First-principles data

Formula; Symmetry; Case; Theory; Remark; Result
TaPt2SSe5; Cm; neutral Pt vacancy (next to 1 S and 5 Se), 36-atom cell, from the pure elements; rVV10; doubtful: a reported test of magnetic order or of stability may not show what is said of it; E_form 0.97 eV
PtAl3InGa; I2_12_12_1; -; MACE-MPA-0 (machine-learned potential); -; bulk elastic modulus 77 GPa
ordered Ge0.5Si0.5O2(001) slab; P2_1/c; 9.4 Å thick film; AM05; doubtful: it includes the strain energy of another functional's geometry; surface energy per unit area 1.82 J m-2
Ti2TaMn3; P4/mmm; -; PBEsol; -; "elastic stiffness coefficient c33 390.4 GPa; elastic stiffness coefficient c44 59.31 GPa; Hill-averaged Poisson ratio 0.327; longitudinal acoustic velocity (polycrystalline average) 5.933 km s⁻¹; transverse sound velocity v_t of the polycrystalline aggregate 3.010 km s⁻¹; elastic-constant Debye temperature T_D 426.1 K"
CaAg2GeS4(100) slab; I222; 6.8 Å thick film; r2SCAN; -; "average nearest-neighbor distance ⟨d_NN⟩ 2.386 Å; separation of the film's two opposite outermost atomic planes 5.963 Å; shortest nearest-neighbor distance 2.217 Å"
Al6P3As2Sb; Cm; neutral Sb-on-Al antisite (site 2 of 6), 72-atom cell; AM05; -; "theoretical widest band gap in the vicinity of the Fermi level 0.291 eV; theoretical energy of the lowest unoccupied state relative to the highest occupied state 0.291 eV"
Y2Sc4Ge3O2; I4/mmm; neutral yttrium-site vacancy, relative to the pure elements, supercell of 33 atoms; r2SCAN; -; E_form 3.28 eV
ZrSnS4; P2_1; -; r2SCAN; -; shortest nearest-neighbor distance 2.475 Å
ordered In0.5Ga0.5P0.75Sb0.25; Pm; arsenic-for-antimony substitution, substituted fraction x = 1/4; PET-OMAD-S (machine-learned potential); -; substitutional energy -0.78 eV
ScHf5C6; C2/m; -; PBEsol; -; density of electronic states g(E) within roughly 0.4 eV on either side of the Fermi level 0.223 states/eV per atom
MgAg8Sn2; C2/m; -; WC; -; theoretical energy band gap 0.00 eV
CoCuAl2; Fm-3m; neutral Co vacancy, 32-atom cell, from the pure elements; PBEsol; -; E_form 0.86 eV
ordered CaCuAs0.5Sb0.5(11-20) slab; P-6m2; 4.3 Å thick film; HSE06; -; EA 2.82 eV
V4Co3Os; Im-3m; -; OFR2; doubtful: it includes the strain energy of another functional's geometry; E_f -0.20 eV atom⁻¹
LaNiAu2(110) slab; Cmcm; 11.5 Å thick film; PBEsol+DMFT; -; theoretical energy band gap 0.00 eV
Cs3Cl2Br(10-10) slab; P-3m1; 12.8 Å thick film; PBEsol; -; valence band maximum below the vacuum level 5.11 eV